NbV<sub>4</sub>Si<sub>3</sub> (I4/mcm); vdW-DF2; enthalpy of formation: -0.27 eV/atom
PbCaO<sub>2</sub> (Pmma); SevenNet-l3i5 (machine-learned potential); enthalpy of formation: -1.90 eV/atom